Simulation summary

Within HSE06-D3(BJ)//r2SCAN+rVV10, the reaction SiH3Cl → SiH3* + Cl* on dried amorphous SiO2, with strained, exposed Si and 1.4 free OH per nm² (1.45 nm² cell) (remark: r2SCAN+rVV10 missed its lab check on barriers; one patch of a glass that a learned potential made; the slab has a lower form) is found to have an activation energy from the adsorbed state of 0.61 eV and a transition-state energy relative to the separated reactants of 0.06 eV.